When a sheet of Sb4PTe5 (middle pair) is calculated with PBE (remark: doubtful), the work function is 5.00 eV.
We ran PBEsol+D3 on a 2D form of CPbSSi (#160) (1-layer slab) (remark: doubtful) and found that its ionization potential (IP) is 4.27 eV.
When a neutral O vacancy defect (next to 1 Ge) in CdGeLi2O4 (#20) (supercell of 32 atoms) is calculated with RPBE+D3, the computed maximum gap around the Fermi energy is 2.494 eV and the computed E_gap (HOMO-LUMO) is 2.494 eV.
When a 2D form of F12MnSb2 (#2) (1-layer slab) is calculated with LDA, the ionization potential (IP) is 8.46 eV.
When a neutral Al vacancy defect (next to 8 Al, 2 Nb and 2 Ti) in Al6NbTi (#12) (24-atom host supercell, chemical potentials taken from the elemental phases) is calculated with PBE (remark: doubtful: it includes the strain energy of another functional's geometry), the formation energy E_f is 2.36 eV.
When the (100) surface of tetragonal GeO2 (film 6.6 angstroms in thickness) is calculated with HSE06@PBE, the computed min. direct gap is 4.087 eV. As measured, bulk GeO2 (rutile, P42/mnm) has a band gap of 4.68 eV.
When Ga2Zr3 (#127) is calculated with r2SCAN, the mean density of states in a window of roughly ±0.2 eV centred on E_F is 1.014 states/eV per atom.
When the (110) surface of zinc blende CHf (film 3.5 angstroms in thickness) is calculated with PBEsol, the surface formation energy is 2.10 J m⁻². Experimentally, CHf (phase not stated) has a mean surface energy of 1.825 J/m² (1773 K, multiphase equilibrium).
We ran r2SCAN on the (110) surface of NiW (#123) (film 5.6 angstroms in thickness) (remark: doubtful) and found that its mean density of states in a window of roughly ±0.2 eV centred on E_F is 0.911 states/eV per atom.
When BP (#119) (at a (001) biaxial strain of +1.6%) is calculated with HSE03, the computed maximum gap around the Fermi energy is 1.475 eV and the computed E_gap (HOMO-LUMO) is 1.475 eV. As measured, unstrained BP (F-43m) has a band gap of 2.1 eV.
When the (11-20) surface of CuP3Si2 (#156) (film 7.5 angstroms in thickness) is calculated with PET-MAD-S 1.6 (machine-learned potential), the surface formation energy is 0.62 J m⁻².
When a neutral O vacancy defect (4-fold site) in ordered Hf0.75Zr0.25O2 (#121) (supercell of 24 atoms) is calculated with HSE06@PBE, the computed maximum gap around the Fermi energy is 3.472 eV and the computed E_gap (HOMO-LUMO) is 2.140 eV.